Computed values

compound & case & functional & r$_{min}$(C–O), charge state q = 0 [Å] & off-center displacement of C (charge state 0) [Å] \\
\hline
alpha-tin monoxide & substitutional C on the Sn site & r²SCAN+rVV10 & 1.32 & 1.00 \\